Q: What does SevenNet-0 (machine-learned potential) give for ZrZn₅Ga (#123) (remark: doubtful: it relaxed to a cell whose proportions differ from the given one's by over 8%; without LO-TO splitting)?
A: The highest zone-center phonon frequency is 196 cm⁻¹.

Q: What does HISS give for Be₂Hg₂STe₃ (#25) (remark: without LO-TO splitting)?
A: The highest zone-center phonon frequency is 506 cm⁻¹.

Q: What does LDA give for BeO (P42/mnm) (+2% uniaxial strain along [110]) (remark: without LO-TO splitting)?
A: The highest zone-center phonon frequency is 985 cm⁻¹.
Experiment gives unstrained BeO (bromellite, P63mc) a highest zone-centre phonon of 1097 cm⁻¹ (Raman).

Task: estimate the HSE06 result for TaNb₂Rh₃ (#123) (remark: without LO-TO splitting).
Answer: highest zone-center phonon frequency 219 cm⁻¹

Q: What does rVV10 give for GeZr₂S₃Se₃ (#156) (biaxially strained by +0.75% in the (10-10) plane) (remark: without LO-TO splitting)?
A: The highest zone-center phonon frequency is 314 cm⁻¹.

Task: estimate the MACE-MPA-0 (machine-learned potential) result for Cs₂Sn₂Cl₅I (#38) ((001) plane strained biaxially by +2%, remaining dimensions unchanged) (remark: without LO-TO splitting).
Answer: highest zone-center phonon frequency 256 cm⁻¹

Task: estimate the GGA-PBEsol result for InSnSb (#156) (remark: without LO-TO splitting).
Answer: highest zone-center phonon frequency 123 cm⁻¹

Q: What does HSE06 give for Sr2SnPbSi (Pm) (remark: without LO-TO splitting)?
A: The highest zone-center phonon frequency is 288 cm⁻¹.